Computed values

compound & system & method & remark & mean hop length along the easiest endless path [Å] \\
\hline
an extra H atom in amorphous W2C & mean over cells & r2SCAN on a learned potential's geometries & a learned potential made the glass & 1.6 \\